Task: estimate the LDA result for marcasite-type ruthenium diphosphide (Pnnm) (+3% uniaxial strain parallel to [100]).
Answer: energy relative to the unstrained cell 13.39 meV/atom and uniaxial stress, positive in tension 10.10 GPa

Task: estimate the PET-OMat-S (machine-learned potential) result for hafnium titanate (HfTiO₄) (Cm) (-1% uniaxial strain parallel to [010]).
Answer: energy relative to the unstrained cell 0.820 meV/atom and uniaxial stress, positive in tension -1.961 GPa

Task: estimate the PET-MAD-S 1.6 (machine-learned potential) result for CuPt-ordered In₂AsSb ([1-100]–[11-20] shear strain: +3.6%).
Answer: energy relative to the unstrained cell 2.721 meV/atom and shear stress 0.824 GPa

Q: What does MACE-MPA-0 (machine-learned potential) give for Co₇Ti₄Ge₆ (Im-3m) ([110]–[001] shear strain: +4.5%)?
A: The energy relative to the unstrained cell is 8.433 meV/atom and the shear stress is 4.522 GPa.